DFT results

a polar o-phase (Pca21) HfO2 (100) film with 6 layers of metal ions and vacuum on both sides (polar axis c, 1×2 cell, bare, doped with 1 La for Hf and 1 interstitial H per 51 Å² cell, dopants in the second cation layer) was studied in r²SCAN+rVV10 (remark: not checked against measurements; includes a lasting rearrangement of the host; includes a move of the H to the surface), where its solution energy (taking up hexagonal La2O3 and H2O and giving off monoclinic HfO2) equals 0.223 eV per La and its change on doping in the vacuum-level step (face near the dopants minus far face) equals -0.86 eV.